crystal & space group & experiment & theory & magnetic moment [Bohr magnetons per atom] \\
\hline
Fe$_{2}$Sr$_{3}$O$_{5}$I$_{2}$ & No. 139 & - & PBE+D3(BJ) & 0.65 \\
Co (cobalt metal) & No. 227 & Co (phase not stated): saturation moment per atom 1.72 μB (saturation moment) & LDA & 1.50 \\
Mn$_{3}$Na$_{2}$Te$_{3}$O$_{16}$ & No. 5 & - & r2SCAN & 0.38 \\
Zn$_{2}$Co$_{3}$Fe$_{3}$C$_{2}$ & No. 99 & - & PBE & 0.52 \\